We ran r²SCAN+rVV10 on polar orthorhombic (Pca21) HfO2 with Sc on 6.25% of the cation sites and W on 3.12% of the cation sites (stress-free, one quasi-random Hf29Sc2WO64 cell, uniform polarization reversal through the tetragonal structure) and found that its mean distance moved by the anions relative to the cations is 0.569 Å and its average dynamical charge per anion along the switching path is -1.95 e.
When the gas-phase dissociative electron attachment e⁻ + Cu(acac)(PMe3) → Cu(PMe3)⁻ (as loosely held pieces) + acac (acac: acetylacetonato) is calculated with B2GP-PLYP-D3(BJ)//ωB97X-D3(BJ) (remark: not checked against measurements), the reaction threshold energy from thermochemistry at 0 K is 4.13 eV.
When the band of the rock of NH2 bonded to Si (mixed with the motion of the slab's own bonds; 7 modes per cell) at the reacting site before the step N-H* + HfCl4 → N-HfCl3* + HCl on (101) facet of SiO₂ (α-cristobalite) terminated by NH₂ at an areal density of 4.9 nm⁻² (lateral cell size 1.6 nm²) is calculated with HSE06-D3(BJ) (remark: such values missed their lab check in r2SCAN+rVV10; one of several forms of this termination), the intensity-weighted average harmonic wavenumber is 925 cm^-1.
We ran RPBE//rev-vdW-DF2 on TiCpCl3 adsorbed on Al-terminated Al3Ti(110) precovered with 5.0 C2H5 per nm² (simulation cell of 1.4 nm² in the surface plane) (remark: the same calculation in rev-vdW-DF2 missed its lab check on clean surfaces; it binds differently on the clean surface) and found that its change in adsorbate binding energy from the clean surface (positive = weakened, negative = strengthened) is 0.37 eV.
We ran r²SCAN+rVV10 on an unsupported 10-cation-layer (111) slab cleaved from ferroelectric o-HfO₂ (Pca21) (c-axis polarization, per 45 Å² cell: 1 extra F⁻ on the positive side, 1 F in place of O on the negative side) (remark: not checked against measurements) and found that its ECN of cation layer 1 from the P+ surface is 5.8, its ECN of cation layer 2 from the P+ surface is 6.8, its ECN of cation layer 3 from the P+ surface is 6.8, its ECN of cation layer 4 from the P+ surface is 6.8, its ECN of cation layer 5 from the P+ surface is 6.8 and its ECN of cation layer 6 from the P+ surface is 6.8.
We ran r2SCAN on an In atom (bonded to 6 O; 3.25 Å from the defect) at an O vacancy holding two H (charge 0; as two H on metals; the missing O was bonded to 3 In; nearest metals In at 1.9 Å, In at 2.3 Å, In at 2.4 Å, Zn at 3.2 Å and Zn at 3.3 Å) in amorphous InZnO_x (In/Zn = 1/1) (remark: not checked against measurements; a learned potential made the glass; includes a lasting rearrangement of the glass; with the core hole its sign may differ) and found that its initial-state chemical shift of the In 1s binding energy from its mean in the defect-free film is -0.52 eV and its initial-state In 1s core-level binding energy shift relative to the same atom in the defect-free structure is -0.23 eV.
When an O atom (bonded to 2 In, 1 Ga and 1 Zn; 3.41 Å from the defect) at two interstitial H from a split H2 (charge 0; as one H on metal and a hydroxyl; the metals nearest to either H are Zn at 1.9 Å, In at 1.9 Å, Ga at 2.4 Å, In at 2.5 Å and Zn at 3.2 Å) in InGaZnO₄ (amorphous, low density, 4.75 g/cm³) is calculated with HSE06 on r²SCAN geometries (remark: such values missed their lab check; a learned potential made the glass), the ¹⁷O quadrupolar coupling constant C_Q is 2.08 MHz.
When vanadium (V, which isn't a vacancy) on Al's site in rhombohedral LaAlO3 (space group R-3c) (charge +2, atom: Al with 6 O at 1.87 to 1.98 Å, 3.8 Å from the defect) is calculated with r2SCAN, the ground-state q_Bader(Al) is 2.52 e and the Bader charge difference Δq of Al (defective minus pristine crystal) is 0.00 e.
We ran DD-RSH-CAM on a substitutional Mg impurity at the Al site (MgAl) in ordered Sc₀.₁₂₅Al₀.₈₇₅N (space group Cm, #8) (ordered alloy, Wyckoff position 2a, coordinated by 4 N at an average distance of 1.91 Å) and found that its displacement of Mg from the lattice site in charge state +1 is 0.16 Å.
We ran HSE06 on r²SCAN+rVV10 geometries on Pr-doped tetragonal (P42/nmc) ZrO₂ with Pr on 6.25% of cation sites and compensating vacancies on 1.56% of O sites (zero stress, one Zr₃₀Pr₂O₆₃ special quasirandom structure (SQS)) (remark: not checked against measurements; 4f levels left out) and found that its calculated band gap Eg (counting any defect levels) is 5.53 eV.
When Ta_Si at the C core of the 90° Shockley partial dislocation in silicon carbide (space group F-43m, #216) (Burgers vector 1/6⟨112⟩, line along ⟨110⟩, glide plane (111), core structure: glide set, with the double-period reconstruction, one defect per 12.3 Å of line) is calculated with r2SCAN, the d_min(Ta–X) in bulk, X = any neighboring atom, charge state +1 is 2.02 Å and the Löwdin atomic charge on Ta in the bulk (q = +1) is 1.25 e.
We ran LAK on r²SCAN geometries on an O atom (bonded to 1 In and 2 Ga; 2.78 Å from the defect) at interstitial H (charge +1; as a hydroxyl; nearest metals Ga at 2.4 Å, Ga at 2.5 Å, Ga at 2.6 Å, In at 2.8 Å and Zn at 2.8 Å) in amorphous In-Ga-Zn-O (In:Ga:Zn = 2:3:1) (remark: such values missed their lab check; a learned potential made the glass) and found that its ¹⁷O quadrupolar coupling constant C_Q is 4.28 MHz.
When a zero-bias junction of FE HfO₂(001) (Pca2_1) with Ti-terminated TiN(111) on both sides (8 cation planes thick, rock-salt TiN strained to fit the film, abrupt single-domain model, polarization counted from cubic fluorite, with 1/2 O added and 1/2 H added for each outermost cation at its top interface, polarized away from the top interface) is calculated with LDA on r²SCAN+rVV10 geometries (remark: not checked against measurements), the n-type Schottky barrier shift at the top interface with respect to the stoichiometric case is -0.01 eV.
When Ag in an interstitial position (Agᵢ) in cubic scandium(III) oxide (atoms exchanged with reservoirs of the pure elements) is calculated with HSE06 (remark: a lower state may be missing; not checked against measurements), the formation energy (EF = Eg/2) is 4.58 eV, the preferred defect charge q with the electron chemical potential at mid-gap is 1 e, the E_form at the VBM (q = +3) is 0.08 eV, the E_form at the VBM (q = +2) is 0.71 eV and the E_form at the VBM (q = +1) is 1.72 eV.
We ran HSE06 on a defect pair of substitutional S and substitutional Al (SSi–AlSi) in silicon (energetically preferred configuration in each charge state) and found that its Ω_rel for q = +1 with EF at the valence-band maximum is 3.6 Å³, its trace of the relaxation volume tensor for q = +1, EF at the CBM is 0.7 Å³, its dE_f/dε_∥ ((001) biaxial strain, tension positive, charge state +1, EF = E_VBM) is -28 meV/%, its dE_f/dε for uniaxial stress ∥ [110] (ε > 0 in tension, q = +1, EF = E_VBM, min. over orientations) is -16 meV/% and its maximum strain derivative of the defect formation energy over orientations, uniaxial tension along [110], charge state +1, Fermi level at the VBM is -10 meV/%.
When the gas-phase protolysis Nb(N(CH3)2)5 + N2H4 → Nb(N(CH3)2)4(NH2NH) + HN(CH3)2 is calculated with PW6B95-D3(BJ)//ωB97X-D3(BJ) (remark: the same calculation in ωB97M-V missed its lab check on activation energies), the enthalpy of the singlet transition state relative to the separated reactants at 298 K is 30.2 kJ/mol.
We ran ωB97M-V//ωB97X-D3(BJ) on the gas-phase dissociative ionization e⁻ + ScH(tBu)2 → ScH(tBu)⁺ + tBu + 2 e⁻ (remark: not checked against measurements) and found that its reaction threshold energy from thermochemistry at 0 K is 8.16 eV.
We ran PBEsol on Ta self-diffusion along the Σ9 (114)[1-10] symmetric tilt grain boundary in bcc Ta (remark: the same calculation in r2SCAN missed its lab check; may depend on the cell's width) and found that its vacancy formation energy of Ta is 1.35 eV and its self-interstitial formation energy in Ta is 0.95 eV.
When the reaction Rh(acac)(cod)* → Rh(CH3C(O)CHC(CH2)O)(cod)* + H* on Rh(211) precovered with 11.2 B per nm² (1.78 nm² cell, acac: acetylacetonate, cod: 1,5-cyclooctadiene) is calculated with harmonic transition-state theory on optB88-vdW//rev-vdW-DF2 (remark: the same calculation in rev-vdW-DF2 missed its lab check on clean surfaces' barriers; the surface itself rearranges; may be too fast, as any rise to the separated fragments isn't counted), the log10 kf(200 °C) in s⁻¹ is 7.5, the log10 kf(300 °C) in s⁻¹ is 8.4, the log10 kf(400 °C) in s⁻¹ is 9.0 and the log10 of the reactive sticking coefficient at 300 °C is 0.0.
We ran r²SCAN+rVV10//rev-vdW-DF2 on Cu(CH3N(CH3)CH2C(CH3)O)(dmap) adsorbed on Al/Cu-terminated θ-CuAl2(101) (dmap: 1-dimethylamino-2-propoxide) (remark: the same calculation in rev-vdW-DF2 missed its lab check; a bond is so stretched that an adsorbate may be little more than its pieces) and found that its formation energy relative to Cu(s), CH₄(g), H₂O(g), NH₃(g) and H₂(g) is 8.32 eV.
We ran HSE06 on r²SCAN geometries on a Ga atom (bonded to 4 O; 3.12 Å from the defect) at an O vacancy holding one H (charge +1; as H on metal; the missing O was bonded to 1 Ga and 3 Zn; nearest metals Zn at 2.0 Å, Zn at 2.0 Å, Ga at 2.1 Å, Zn at 2.1 Å and Ga at 3.2 Å) in amorphous GaZnO_x (Ga/Zn = 1/1) (remark: such values missed their lab check; a learned potential made the glass) and found that its quadrupole interaction constant C_Q of the ⁷¹Ga nucleus is 19.7 MHz.
We ran r2SCAN on C interstitial near the interface of SiO₂ on the (0001) and (000-1) faces of 4H-SiC, model 3 (interface 2 between 4H-SiC (C face, (000-1)) and amorphous SiO₂, 5.0 Å into the SiO₂, bonded to 1 O + 1 Si at charge +2, to 1 O + 2 Si at charge -2) (remark: one site in one model; one charge is only metastable; includes a wider rearrangement of the stack; the defect moves or rebonds away from this site; the same calculation in HSE06 missed its lab check) and found that its -1/-2 trap level above the valence band edge of 4H-SiC is 3.98 eV.
We ran PBEsol on HSE06 geometries on Ir on Zr's site in monoclinic ZrO2 (space group P21/c) (charge +1, spin 1, about C1 symmetry, nucleus: Zr with 7 O at 2.04 to 2.39 Å, 3.37 Å from the atom with the most spin) (remark: hardly checked against measurements for such a metal; the ground state is unsure; the isotropic part is numerically unsure by about 3 MHz; the isotropic part lacks core polarization) and found that its ⁹¹Zr isotropic hyperfine coupling constant is -9.25 MHz.
When an N atom (bonded to C and Mo, and to 2 Ru of the surface) of intact adsorbed Mo(NtBu)2(NMe2)2 on bare (0001)-oriented ruthenium surface (adsorbed at an areal density of 0.63/nm²) is calculated with r²SCAN+rVV10 (remark: partly dissociated, with a bond stretched by over 18%), the N-C bond distance is 1.50 Å, the N-Mo bond distance is 2.10 Å, the closest N–Ru contact distance to the surface is 2.13 Å, the distance from N to the farthest surface Ru atom bonded to it is 2.21 Å and the height h above the top non-H atom of the adsorbate-free slab is 1.9 Å.
We ran PBE0-D3(BJ)/SMD//B3LYP-D4 on solution-phase oxidation of the Ge-Ge linkage of GeH₂(OH)-GeH₃ (a molecular cluster representing germanium) by H₂O₂ together with HCl in water (nonconcerted oxidation, 3 additional explicit H₂O, 1 M preformed etchant complex) (remark: this method missed its lab check) and found that its ΔG of the reactant complex vs. separated reactants (25 °C) is 9.5 kJ/mol, its relative Gibbs energy of intermediate 1 (adduct, 25 °C, separated reactants = 0) is 19.8 kJ/mol, its Gibbs free energy change from the isolated reactants to the second transition state (hydrogen transfer) at 25 °C is 27.3 kJ/mol, its relative free energy at 25 °C of the adduct formed as the second intermediate, with the sum of the isolated reactants set to zero is 24.8 kJ/mol, its Gibbs energy of the third transition state relative to the separated reactants (2 Ge-O bonds form, Ge-Ge breaks and O-O breaks, 25 °C) is 100.7 kJ/mol and its relative free energy of the product complex (PC) at 25 °C, with the sum of the isolated reactants set to zero is -361.0 kJ/mol.
We ran r2SCAN on substitutional Au (AuC) in carbon (space group Fd-3m, #227) (spin magnetic moments of 3 and 2 μB in charge states 0 and -1, respectively) (remark: such values missed their lab check) and found that its E(q = 0, Req of q = -1) − E(q = 0, Req of q = 0) is 0.18 eV, its SHR in charge state 0, from the geometry of charge state -1 is 6.2, its effective vibrational quantum ħΩ at charge 0 along the generalized coordinate Q between charge states 0 and -1 is 30 meV, its E(q = -1, Req of q = 0) − E(q = -1, Req of q = -1) is 0.14 eV, its SHR in charge state -1, from the geometry of charge state 0 is 5.1 and its effective vibrational quantum ħΩ at charge -1 along the generalized coordinate Q between charge states 0 and -1 is 28 meV.
We ran r2SCAN on Sn diffusion by exchange with a vacancy in vanadium aluminum carbide (space group P6₃/mmc, #194) (substitutional on the Al site, paired with V_Al) (remark: this method missed its lab check) and found that its extrinsic diffusion activation energy (fixed vacancy concentration) is 0.46 eV.
We ran r²SCAN+rVV10 on the reaction Ge-O + HBr → Ge-Br + H-O of one molecule with one Ge-O bond in amorphous GeO2 (at one 1.75 Å bond picked as typical, with the attacked Ge bonded to 4 O, and the leaving O to 2 Ge at an angle of 135° to the bond) (remark: a learned potential made the glass; the attacked bond doesn't fully break) and found that its ΔZPE of reaction (vs. free molecule + bare glass) is 0.15 eV.
When rutile-phase GeO₂ (space group P42/mnm) with 2.08% of the Ge atoms replaced by Ti (7.5×10²⁰ cm⁻³) (periodic dopants in charge state q = 0, undoped lattice parameters from r2SCAN, w/o SOC) is calculated with TASK on r²SCAN geometries (remark: not checked against measurements), the calculated mean energy of the Ti d level in the gap (above the valence band edge) is 3.13 eV, the calculated bottom of the Ti d level in the gap (above the valence band edge) is 3.13 eV, the calculated top of the Ti d level in the gap (above the valence band edge) is 3.14 eV, the filling of the Ti d level in the gap is 0.0 % and the share on Ti of the Ti d level in the gap is 87 %.
When the 17 non-hydroxyl O atoms (those within 4 Å of the defect) at an O vacancy holding two H (charge +2; as one H on metal and a hydroxyl; the missing O was bonded to 2 In and 2 Zn; nearest metals Zn at 1.8 Å, In at 2.4 Å, In at 2.4 Å, Zn at 2.8 Å and Zn at 3.6 Å) in amorphous InZnO_x (In/Zn = 1/5) is calculated with r2SCAN (remark: not checked against measurements; a learned potential made the glass; without the cell's charged background, about 0.2 eV higher per unit of positive charge), the average O 1s XPS binding-energy shift (initial-state approximation, referenced to the same atoms without the defect) is 0.17 eV.
We ran r²SCAN+rVV10 on OH on the pristine SrO-terminated (001) surface of tetragonal SrTiO₃ (adsorbed without dissociation, 0.83/nm²) (remark: the real surface's reconstruction is left out) and found that its minimum O-Sr distance between adsorbate O and surface Sr is 2.52 Å and its largest-magnitude change in O-H bond length on adsorption (signed) is -0.012 Å.
When the Au_n cluster (n = 6) adsorbed on a 1T-phase SnS₂ monolayer (unreacted adsorbed state) is calculated with rev-vdW-DF2 (remark: the same calculation in r2SCAN+rVV10 missed its lab check), the ΔE(upright or heaped − flat-lying) is -0.11 eV.